| crystal | space group | method | result |
|---|---|---|---|
| CaNi$_{4}$Zn | F$\bar{4}$3m | DFT (r2SCAN) | Drude plasma frequency 3.19 eV; v$_{F}$,rms 2.07 ×10⁵ m/s; figure of merit ρ$_{0λ}$ 13.8 ×10⁻¹⁶ Ω m²; transport spin polarization P$_{t}$ 17 % |
| Ba$_{2}$Pd$_{3}$ZnGe$_{4}$ | P$\bar{4}$m2 | DFT (r2SCAN) | G 31.3 GPa; Young's modulus E 83.0 GPa; Poisson's ratio (μ) 0.32; ρ 7.45 g/cm³; bulk modulus −V(∂P/∂V) 78.2 GPa; universal anisotropy factor A$_{U}$ 0.55 |